Calculated properties

Within r2SCAN+U+rVV10 shifted to the HSE06 gap, RbCoVCl6 in C2 is found to have a refractive index n (λ → ∞) of 1.73, a clamped-ion dielectric permittivity ε(∞) of 2.99, a refractive index at a wavelength of 589 nm of 1.76, a birefringence Δn at long wavelengths of 0.035, an optical anisotropy Δn (589 nm) of 0.044 and an Abbe number of 28. Within r²SCAN, Ta4SiSb2 in I4/mcm is found to have a ρλ along the worst axis of 25.0 ×10⁻¹⁶ Ω m². Within r²SCAN, Hf2NbRu5B2 in P4/mbm is found to have an absorptive part of the interband relative permittivity at 0.5 eV of 20, an absorptive part of the interband relative permittivity at 0.75 eV of 11, an absorptive part of the interband relative permittivity at 1 eV of 13, an absorptive part of the interband relative permittivity at 1.25 eV of 15, an absorptive part of the interband relative permittivity at 1.5 eV of 20 and an absorptive part of the interband relative permittivity at 2 eV of 30. Within r²SCAN, Ti3Cr2Ga6 in Pmmn is found to have a ρλ along the worst axis of 31.3 ×10⁻¹⁶ Ω m².